Simulation summary

The reaction Si-CH3 + HF → Si-F + CH4 of one molecule with one Si-CH3 bond in methyl-terminated OSG (SiCOH) with Me/Si = 1.0 (Si22C22O33H66 cell) (at one 1.86 Å bond picked for a low transition state, with the attacked Si bonded to 2 O and 2 C, and the leaving C to 3 H and 1 Si at angles of 110°, 111° and 112° to the bond, with the molecule beside it, before it reacts) was studied in r2SCAN+rVV10 (remark: the glass is a bond-switching model), where its distance from the attacked Si to the leaving C equals 1.85 Å, its distance from the attacked Si to the molecule's F equals 3.47 Å, its distance from the molecule's F to the transferred H equals 0.97 Å and its distance from the leaving C to the transferred H equals 3.59 Å.
SiMe3(OEt) adsorbed on bare Cu2O(111) (coverage 0.81 per nm², intact) was studied in r2SCAN+rVV10, where its deformation energy of the surface equals 0.43 eV, its deformation energy of the adsorbate equals 0.16 eV, its interaction energy of the deformed adsorbate and surface equals -1.90 eV and its nonlocal dispersion term of the adsorption energy equals -0.52 eV.